When GaAl3PSb3 [Cm] is calculated with r²SCAN, the hole mass (harmonic mean over directions) is 0.197 m_e.
When Co6PdPtSi8 [R3] is calculated with GGA-PBEsol, the formation energy is -0.62 eV/atom.